crystal  symmetry  case  theory  remark  result
amorphous multicomponent oxide with In, Ga and Zn cations in a mole ratio of 5:1:3  -  O atom (bonded to 3 In and 1 Zn at 1.96 to 2.28 Å), defect-free, quenched sample 1  LAK on r²SCAN geometries  such values missed their lab check; a learned potential made the glass  NQCC C_Q for ¹⁷O -2.01 MHz
InSe monolayer supported on a polar α-In₂Se₃-like Al₂Te₃ monolayer  -  1×1 on 1×1 cells, the polar layer strained to fit, the polar layer's dipole away from InSe, which lies on its sixfold side  r²SCAN+rVV10  not checked against measurements  CB offset of InSe measured from the polar layer's CB edge 0.465 eV; E_CBM(InSe) − E_vac(below the polar layer) -2.689 eV
hydroxylated m-ZrO₂(1̄11), OH_br density = 4.5 nm⁻² (br = bridging)  -  reaction O-H* + AlMe2Cl → O-AlMeCl* + CH4 (first ligand exchange), 1.33 nm² cell  rev-vdW-DF2//r²SCAN+rVV10  not checked against measurements  adsorption energy of the reactant before it reacts (negative values mean binding) -2.18 eV; overall reaction energy, from separated reactants to separated products -3.21 eV; pre-desorption reaction energy, from separated reactants to adsorbed products -3.29 eV; energy needed to release the adsorbed product into the gas phase 0.08 eV
ligand-exchange equilibrium [As(OH)₃] + H₃PO₄ ⇌ [As(H₂PO₄)(OH)₂] + H₂O in water  -  ligand, in any protonation state: phosphate  ωB97M-V/C-PCM//B3LYP-D4 with no outer waters  not checked against measurements, and ωB97M-V/SMD's mean absolute error on binding constants is 8.1 log units  base-10 logarithm of the equilibrium constant at 25 °C -1.3
a-Si₃N₄ slab terminated by NH₂ (4.3 nm⁻²) and NH (4.3 nm⁻²)  -  reaction N-H* + RuCpEt(CO)2 → N-RuEt(CO)2* + CpH (RuCpEt(CO)2 = dicarbonyl(cyclopentadienyl)(ethyl)ruthenium) at a full inhibitor layer of acetylacetone (enol) (bound by Hacac + NH2* → C5H7O2* + NH3; 3.4 per nm²), less one molecule per cell,, 1.16 nm² cell, gas at 10 Pa  transition-state theory on ωB97M-V//r²SCAN+rVV10  not checked against measurements; an unconfirmed saddle; its edge-sharing tetrahedra may be unusually reactive; one patch of a glass that a learned potential made; the separated products may be too high; the slab has a lower form; with estimated vibrations  log10 of the net rate per site in s⁻¹ at 150 °C, ignoring competing reactions -25.4; log10 of the net rate per site in s⁻¹ at 250 °C, ignoring competing reactions -20.9; log10 of the net rate per site in s⁻¹ at 350 °C, ignoring competing reactions -17.8
isolated neutral Ni–Kr atom pair  -  lowest electronic state found, relative to the separate atoms  scalar-relativistic CCSD(T)  not checked against measurements; less sure, as one determinant describes the pair poorly  pair potential V(r) at r = 2 Å 1.231 eV; pair potential V(r) at r = 2.6 Å 0.234 eV; pair potential V(r) at r = 2.8 Å 0.238 eV
bare (100) face of TiN  -  reaction [C4H7O]* + Ru(chd)(CO)3 → [C4H7O]Ru(chd)(CO)2* + CO (Ru(chd)(CO)3 = tricarbonyl(1,3-cyclohexadiene)ruthenium) at a full inhibitor layer of butanal (bound by butanal → C4H7O* + ½ H2; 5.6 per nm²), 1.78 nm² cell, gas at 10 Pa  transition-state theory on r²SCAN+rVV10  not checked against measurements; from a constrained structure, not a true saddle; with estimated vibrations  log10 of the reactive sticking coefficient at 250 °C -48.0
gaseous GeCl3(Me-amd)  -  name: trichloro(N,N'-dimethylacetamidinato)germane  binary-encounter-Bethe (BEB) theory on Hartree-Fock orbitals with an ωB97M-V threshold  not checked against measurements  total ionization cross section at an incident electron energy of 70 eV 25.2 Å²; total ionization cross section at an incident electron energy of 100 eV 24.5 Å²; total ionization cross section at an incident electron energy of 200 eV 19.4 Å²; total ionization cross section at an incident electron energy of 500 eV 11.3 Å²; total ionization cross section at an incident electron energy of 1000 eV 6.82 Å²
a single Mo adatom on Mo(211)  -  -  r²SCAN+rVV10  the slab's magnetism may be an artefact  closest Mo separation at the energetically most favourable adsorption site 2.39 Å; perpendicular height over the clean surface's highest atom, in the most favorable site 1.10 Å; atoms-in-molecules (AIM) charge at the lowest-energy site -0.19 e; adatom local spin magnetic moment, magnitude, by Hirshfeld analysis at the energetically most favourable site 0.03 μ_B
amorphous InGaZnO₄ quenched at 3 K/ps  -  O atom (bonded to 3 In and 1 Zn; 3.96 Å from the defect) at interstitial H (charge -1; as a hydroxyl; nearest metals Ga at 2.4 Å, In at 2.5 Å, In at 2.8 Å, In at 3.2 Å and Zn at 3.3 Å)  HSE06 on r²SCAN geometries  such values missed their lab check; a learned potential made the glass; it may ionize in a larger cell; metals trap two of the electrons, and in HSE06 such forms are almost never as stable as charge +1; includes a lasting rearrangement of the glass  NQCC C_Q for ¹⁷O 5.03 MHz
missing O atom near the interface of amorphous ZrO₂ with amorphous Al₂O₃  -  4.2 Å into the amorphous ZrO2 from interface 1, at a site bonded to 3 Zr  HISS  one site in one model; the glass itself may hold the carrier; the same calculation in HSE06 missed its lab check  Et − Ev (+1/0), a-ZrO₂ 4.97 eV; Et − Ev (0/-1), a-ZrO₂ 5.36 eV; Et − Ev (-1/-2), a-ZrO₂ 5.54 eV
CuHf₅Pb₃  P6₃/mcm, #193  r2SCAN structure  PBEsol + Boltzmann transport with a constant mean free path  not checked against measurements  transverse ordinary magnetoresistance Δρ/ρ0 (three-axis mean, B × mean free path = 100 T·nm) 4.2 %; transverse ordinary magnetoresistance Δρ/ρ0 (three-axis mean, B × mean free path = 1000 T·nm) 68 %; longitudinal orbital magnetoresistance Δρ/ρ at Bℓ = 100 T nm, averaged over three axes 2.4 %; longitudinal orbital magnetoresistance Δρ/ρ at Bℓ = 1000 T nm, averaged over three axes 31 %